Compound	Case	Theory	Remark	Result
thermal ALD of TiSi on Si-terminated TiSi(210) (axes b < c < a) from TiCpCl3, then Si2Cl6, then H2	doses: 10 Pa for 2 s then 100 Pa for 10 s then 100 Pa for 10 s, with 5 s purges	a mean-field microkinetic model on r2SCAN+rVV10//rev-vdW-DF2 (worse than guessing on published processes)	this model missed its lab check; the model has no sink for the precursor's carbon, so any that stays limits growth; some by-products' volatility is assumed; no growth of TiSi, with solid SiC favoured; that may be false, as this functional puts deposition too far uphill; not yet steady	net Si deposition per ALD cycle at 300 °C 0.019 atoms/nm²; net Ti deposition per ALD cycle at 300 °C 0.0097 atoms/nm²
thermal ALD of ZrSi2 on Si-terminated ZrSi2(021) (axes c < a < b) from ZrCp2Cl2, then SiH4	doses: 10 Pa for 2 s then 100 Pa for 10 s, with 5 s purges	a mean-field microkinetic model on rev-vdW-DF2 (worse than guessing on published processes)	this model missed its lab check; the model has no sink for the precursor's carbon, so any that stays limits growth; no growth of ZrSi2, with solid SiC favoured; that may be false, as this functional puts deposition too far uphill	net Si deposition per ALD cycle at 100 °C 0.00 atoms/nm²; net Zr deposition per ALD cycle at 100 °C 0.00 atoms/nm²; net Si deposition per ALD cycle at 200 °C 0.00 atoms/nm²; net Zr deposition per ALD cycle at 200 °C 0.00 atoms/nm²; net Si deposition per ALD cycle at 300 °C 0.00 atoms/nm²; net Zr deposition per ALD cycle at 300 °C 0.00 atoms/nm²
Si-terminated C49-TiSi2(021) (axes a < c < b) under thermal ALD of TiSi2 with Ti(CH3CH(CH3)O)4 and SiH3N(CH3)2 pulses in that sequence	doses: 10 Pa for 2 s then 100 Pa for 10 s, with 5 s purges	a mean-field microkinetic model on optB88-vdW//rev-vdW-DF2 (worse than guessing on published processes)	this model missed its lab check; growth from the precursor alone may be false; the model has no sink for the precursor's carbon, so any that stays limits growth; no growth of TiSi2, with solid C favoured; that may be false, as this functional puts deposition too far uphill; not yet steady	net Si deposition per ALD cycle at 200 °C 0.00 atoms/nm²; net Ti deposition per ALD cycle at 200 °C 0.00 atoms/nm²
thermal ALD of NiSi on Ni/Si-terminated NiSi(111) from Ni(dmap)2, then SiH4	doses: 10 Pa for 2 s then 100 Pa for 10 s, with 5 s purges, dmap: 1-dimethylamino-2-propoxide	a mean-field microkinetic model on r2SCAN+rVV10//rev-vdW-DF2 (worse than guessing on published processes)	this model missed its lab check; the precursor already loosens a ligand as it lands; the model has no sink for the precursor's carbon, so any that stays limits growth; saturation is unsure, as dense layers rebuild the surface; no growth of NiSi, with solid SiO2 favoured; that may be false, as this functional puts deposition too far uphill	net Si deposition per ALD cycle at 300 °C 0.00 atoms/nm²; net Ni deposition per ALD cycle at 400 °C 0.00 atoms/nm²; net Si deposition per ALD cycle at 400 °C 0.00 atoms/nm²